Computed values

r2SCAN predicts that monoclinic rubidium potassium osmium oxide (Rb3K2OsO6) (C2/m) has a m*h (12° off [101]) of 6.1 m0, a m*h (12° off [10−1]) of 12 m0 and a hole mass along the b-axis of 19 m0. r2SCAN gives monoclinic scandium nickel bismuth antimonide (Sc2Ni2BiSb) (Pm) a hole mass along the b-axis of 0.40 m0, an effective hole mass along the crystallographic c axis of 0.41 m0 and an effective mass of holes normal to the (100) plane of 0.43 m0.